dissociation of adsorbed Ir(hfac)(CO)2 into adsorbed Ir(CF3C(O)CC(CF3)O)(CO)2 and adsorbed H on Ir(111) carrying 15.5 preadsorbed Zn atoms per nm², 1.61 nm² cell, hfac: hexafluoroacetylacetonate by r2SCAN+rVV10//rev-vdW-DF2 (remark: the same calculation in rev-vdW-DF2 missed its lab check on clean surfaces' barriers; it binds differently on the clean surface) → TS energy shift, covered minus clean surface, gas-referenced 3.15 eV
the reaction SiH3CH3* → CH3* + SiH3* on Ni/Si-terminated NiSi(111) precovered with 1.9 Me-amd per nm², 1.54 nm² cell, Me-amd: N,N'-dimethylacetamidinate by RPBE//rev-vdW-DF2 (remark: the barrier may be too high, as the path starts above the reactants' lowest state; the layer rearranges into a higher form than its reference, and a lower one may exist; the search may have missed a lower arrangement of the layer; the clean surface was searched harder than the layer; only an estimate, as no saddle converged; the clean surface's cell may differ in width; it binds differently on the clean surface) → TS energy shift, covered minus clean surface, gas-referenced 0.24 eV
the reaction HCOOH* + I* → HCOO* + HI* on Mo(321) precovered with 5.4 I per nm², 1.11 nm² cell by RPBE//rev-vdW-DF2 (remark: the layer rearranges into a higher form than its reference, and a lower one may exist; the path's real top is probably higher; only an estimate, as no saddle converged; it binds differently on the clean surface) → TS energy shift, covered minus clean surface, gas-referenced 2.76 eV
reaction Cu(hfac)(cod)* → Cu(cyclo[CCH2CH2CHCHCH2CH2CH])(hfac)* + H* on Al-terminated θ-CuAl2(001) precovered with 1.6 hfac per nm², 1.83 nm² cell, cod: 1,5-cyclooctadiene, hfac: hexafluoroacetylacetonate by optB88-vdW//rev-vdW-DF2 (remark: the same calculation in rev-vdW-DF2 missed its lab check on clean surfaces' barriers; the barrier may be far too high, as the path may not begin at the reactant's lowest pose; the surface itself rearranges; the layer rearranges into a higher form than its reference, and a lower one may exist; it binds differently on the clean surface) → TS energy shift, covered minus clean surface, gas-referenced 0.50 eV
the reaction SiH3N(CH3)2* → N(CH3)2* + SiH3* on Si-terminated MnP-type RhSi(011) (axes b < a < c) precovered with 3.8 CH2CHCH2 per nm², 1.58 nm² cell by rev-vdW-DF2 (remark: this method missed its lab check on clean surfaces' barriers; the layer has a lower arrangement that the search missed; the layer rearranges into a higher form than its reference, and a lower one may exist; only an estimate, as no saddle converged) → TS energy shift, covered minus clean surface, gas-referenced 0.52 eV
reaction HCOOH* → HCO* + OH* on Ru(0001) precovered with 1.3 cod per nm², 1.59 nm² cell, cod: 1,5-cyclooctadiene by optB88-vdW//rev-vdW-DF2 (remark: the same calculation in rev-vdW-DF2 missed its lab check on clean surfaces' barriers; the clean surface's cell may differ in width) → TS energy shift, covered minus clean surface, gas-referenced 0.05 eV
reaction Mo((CH3)3CN)2(N(CH3)2)2* → Mo(CH3C(CH2)(CH3)N)((CH3)3CN)(N(CH3)2)2* + H* on Si-terminated tetragonal MoSi2(112) precovered with 4.8 Cl per nm², 1.65 nm² cell by r2SCAN+rVV10//rev-vdW-DF2 (remark: the same calculation in rev-vdW-DF2 missed its lab check on clean surfaces' barriers; the surface itself rearranges; the layer rearranges into a higher form than its reference, and a lower one may exist; it binds differently on the clean surface) → TS energy shift, covered minus clean surface, gas-referenced 1.71 eV
reaction Co(tmeda)Cl2* → Co(CH3N(CH3)CH2CHN(CH3)CH3)Cl2* + H* on Si-terminated CoSi2(111) precovered with 6.1 I per nm², 1.49 nm² cell, tmeda: tetramethylethylenediamine by rev-vdW-DF2 (remark: this method missed its lab check on clean surfaces' barriers; the barrier may be too high, as the path starts above the reactants' lowest state; the layer rearranges into a higher form than its reference, and a lower one may exist; the search may have missed a lower arrangement of the layer; the clean surface was searched harder than the layer; it binds differently on the clean surface; the clean surface's value is doubtful) → TS energy shift, covered minus clean surface, gas-referenced 3.53 eV